Computed values

Formula	Symmetry	System	Method	Remark	Result
single Ti atom on free-standing monolayer 1H-MoSe2 with a V_MoSe6 vacancy complex (one Mo and its six Se neighbours missing)	-	-	r2SCAN+rVV10	this method missed its lab check; the empty opening is metastable	binding energy (at its deepest site, against the free atom, positive if bound) 7.21 eV; energy relative to bulk Ti (at its deepest site) -2.33 eV; energy relative to an adatom on the pristine sheet (at its deepest site) -5.23 eV
third transition state in the aqueous cleavage of the Si-N bond of Si(OH)3-NHSiH3 (a cluster model of silicon nitride) by OH⁻ with N(CH3)4⁺	-	3 further explicit waters, etchant at 1 mol/L, its parts already together, associative path; at this point: Si-N breaks and H transfer	B3LYP-D4/C-PCM	-	Si-N distance (bond to the leaving group) 2.379 Å; magnitude of the imaginary frequency 174 cm-1
RhAl	Pm-3m	free-standing 0.42 nm thick (110) film, 2 atomic layers, 300 K, current along [1-10]	PBEsol on rescaled r2SCAN geometries	not checked against measurements	ballistic conductance per width (Fermi level shifted by -0.2 eV) 5.13 G₀/nm; ballistic conductance per width (Fermi level shifted by -0.1 eV) 5.46 G₀/nm; ballistic conductance per width (Fermi level shifted by +0.1 eV) 6.12 G₀/nm; ballistic conductance per width (Fermi level shifted by +0.2 eV) 6.79 G₀/nm
the reaction AlF2I* → AlF2* + I* on Al/Ni-terminated NiAl(110)	-	-	harmonic transition-state theory on RPBE//rev-vdW-DF2	a bond is so stretched that an adsorbate may be little more than its pieces	log10 of the forward rate constant in s⁻¹ (200 °C) 11.4; log10 of the forward rate constant in s⁻¹ (300 °C) 11.6; log10 of the forward rate constant in s⁻¹ (400 °C) 11.7